DFT results

## the reaction N2H4* → NH2NH* + H* on Ru(0001) precovered with 1.3 dmpd per nm², 1.59 nm² cell, dmpd: 2,4-dimethylpentadienyl
RPBE//rev-vdW-DF2 results
remark: the clean surface's cell may differ in width
energy of the transition state less that on the clean surface, both relative to the gas: 0.29 eV